compound, symmetry, theory, hydrostatic bulk modulus [GPa]
Y2MgZn, P4/mmm, r²SCAN, 51.9
Ge3Te2Se, Pmmn, r²SCAN+rVV10, 40.9
Nb2NiGe, P2_1/m, r²SCAN, 189
WCr4Pt, F-43m, r²SCAN, 192
CuInZrSeS2, Cmcm, r²SCAN, 34.8
Ca2NiPt4Ga3, P-4m2, r²SCAN, 122
Lu2GeO5, C2/c, r²SCAN, 76.5
Ag2In2Te3S, C2, r²SCAN+rVV10, 43.8
chalcopyrite GaAlAs2, I-42d, r²SCAN, 74.3
HfTa(PO4)3, R3c, r²SCAN, 82.3
NiCu4, I4/mmm, r²SCAN, 175
Sr2Ni2Au, Immm, r²SCAN, 61.2